First-principles data

compound; case; theory; remark; result
TiN(111) ending in a complete oxygen layer at the would-be nitrogen sites, with every third O atom bonded to H; reaction O-H* + Ta(NMe2)5 → O-Ta(NMe2)4* + HNMe2 (Ta(NMe2)5 = pentakis(dimethylamido)tantalum), supercell area 0.93 nm², p_gas = 10 Pa; transition-state theory on rev-vdW-DF2//r²SCAN+rVV10; "this method missed its lab check on sticking probabilities; from a constrained structure, not a true saddle; with estimated vibrations"; "Arrhenius activation energy for reaction from the adsorbed state (250 °C) 1.50 eV; common logarithm of the forward reaction rate coefficient (per second, from the adsorbed state) at 250 °C -5.1; log10 of the reaction probability at 250 °C -16.3"
amorphous SiO₂ surface with an OH density of 4.1 nm⁻²; "reaction [C2H5O]* + MoF6 → F* + [C2H5O]MoF5 at a full inhibitor layer of ethanol (bound by EtOH + OH* → C2H5O* + H2O; 3.4 per nm²), supercell area 1.45 nm², p_gas = 10 Pa"; transition-state theory on HSE06-D3(BJ)//r²SCAN+rVV10; "not checked against measurements; one patch of a glass that a learned potential made; the slab has a lower form; with estimated vibrations"; "Arrhenius activation energy for reaction from the adsorbed state (400 °C) 1.02 eV; common logarithm of the forward reaction rate coefficient (per second, from the adsorbed state) at 400 °C 3.6; log10 of the rate constant of the reverse reaction in s⁻¹ at 400 °C 0.0; log10 of the reaction probability at 400 °C -9.7"
clean ruthenium (0001) surface; "reaction Ta(NMe2)5 → C10H29N5Ta* + H* (by C-H scission; Ta(NMe2)5 = pentakis(dimethylamido)tantalum) at a full inhibitor layer of butanethiol (bound by BuSH → C4H9S* + ½ H2; 5.7 per nm²), supercell area 1.57 nm², p_gas = 10 Pa"; transition-state theory on optB88-vdW//r²SCAN+rVV10; "not checked against measurements; a surface atom is drawn up, over an unknown barrier; from a constrained structure, not a true saddle; with estimated vibrations"; "Arrhenius activation energy for reaction from the adsorbed state (250 °C) 6.11 eV; common logarithm of the forward reaction rate coefficient (per second, from the adsorbed state) at 250 °C -49.3; log10 of the reaction probability at 250 °C -61.5"
amorphous Si3N4 with 4.3 NH2 and 4.3 NH per nm²; "reaction N-H* + Mo(NMe2)4 → N-Mo(NMe2)3* + HNMe2 (Mo(NMe2)4 = tetrakis(dimethylamido)molybdenum) at a full inhibitor layer of acetic acid (bound by AcOH + NH2* → C2H3O2* + NH3; 4.3 per nm²), less one molecule per cell,, 1.16 nm² cell, gas at 10 Pa"; transition-state theory on rev-vdW-DF2//r²SCAN+rVV10; "not checked against measurements; its edge-sharing tetrahedra may be unusually reactive; one patch of a glass that a learned potential made; the slab has a lower form; with estimated vibrations"; "Arrhenius activation energy for reaction from the adsorbed state (250 °C) 1.71 eV; common logarithm of the forward reaction rate coefficient (per second, from the adsorbed state) at 250 °C -6.6; log10 of the reaction probability at 250 °C -19.9"
clean copper (111) surface; "reaction Ru(tmm)(CO)3 → Ru(tmm)(CO)2* + CO* (Ru(tmm)(CO)3 = tricarbonyl(trimethylenemethane)ruthenium) at a full inhibitor layer of 1-hexyne (bound by BuCCH → C6H9* + ½ H2; 6.1 per nm²), less one molecule per cell,, supercell area 1.48 nm², p_gas = 10 Pa"; transition-state theory on rev-vdW-DF2//r²SCAN+rVV10; "not checked against measurements; from a constrained structure, not a true saddle; the inhibitors move aside, over an unknown barrier; the top may be a constrained point on the way into the layer; with estimated vibrations"; "Arrhenius activation energy for reaction from the adsorbed state (250 °C) 2.15 eV; common logarithm of the forward reaction rate coefficient (per second, from the adsorbed state) at 250 °C -8.7; log10 of the rate constant of the reverse reaction in s⁻¹ at 250 °C -0.5; log₁₀ of the forward reaction rate per surface site (s⁻¹) at 250 °C, back reaction ignored -19.2"
bare W(110); "reaction Mo(NtBu)2(NMe2)2 → Mo(NtBu)2(NMe2)* + NMe2* (Mo(NtBu)2(NMe2)2 = bis(tert-butylimido)bis(dimethylamido)molybdenum) at a full inhibitor layer of 3-hexyne (bound by hexyne → C6H9* + ½ H2; 3.4 per nm²), 1.48 nm² cell, gas at 10 Pa"; transition-state theory on optB88-vdW//r²SCAN+rVV10; "not checked against measurements; a higher saddle may lie on the way; its electronic state is in doubt; with estimated vibrations"; "Arrhenius activation energy for reaction from the adsorbed state (250 °C) 4.05 eV; common logarithm of the forward reaction rate coefficient (per second, from the adsorbed state) at 250 °C -29.8; log₁₀ of the forward reaction rate per surface site (s⁻¹) at 250 °C, back reaction ignored -36.1"
amorphous Al₂O₃ surface with an OH density of 7.2 nm⁻²; "reaction O-H* + MoO2Cl2 → O-MoO2Cl* + HCl at a full inhibitor layer of HCOOH (bound by HCOOH + OH* → CHO2* + H2O; 4.5 per nm²), supercell area 1.11 nm², p_gas = 10 Pa"; transition-state theory on ωB97M-V//r²SCAN+rVV10; "not checked against measurements; an unconfirmed saddle; one patch of a glass that a learned potential made; the slab has a lower form; with estimated vibrations"; "Arrhenius activation energy for reaction from the adsorbed state (400 °C) 1.78 eV; common logarithm of the forward reaction rate coefficient (per second, from the adsorbed state) at 400 °C -0.1; log10 of the rate constant of the reverse reaction in s⁻¹ at 400 °C 10.4; log10 of the reaction probability at 400 °C -10.0"
amorphous HfO₂ surface with an OH density of 6.7 nm⁻²; "reaction O-H* + HfI4 → O-HfI3* + HI at a full inhibitor layer of (dimethylamino)trimethylsilane (bound by SiMe3(NMe2) + H* → SiC3H9* + C2H7N; 2.5 per nm²), less one molecule per cell,, supercell area 1.19 nm², p_gas = 10 Pa"; transition-state theory on ωB97M-V//r²SCAN+rVV10; "not checked against measurements; a higher saddle may lie on the way; a lower path may exist; from a constrained structure, not a true saddle; one patch of a glass that a learned potential made; the rate leaves out the wait in a deeper state, so may be far too fast; the top may be a constrained point on the way into the layer; with estimated vibrations"; "Arrhenius activation energy for reaction from the adsorbed state (250 °C) 1.22 eV; common logarithm of the forward reaction rate coefficient (per second, from the adsorbed state) at 250 °C 1.8; log10 of the rate constant of the reverse reaction in s⁻¹ at 250 °C -3.1; log10 of the reaction probability at 250 °C -0.4"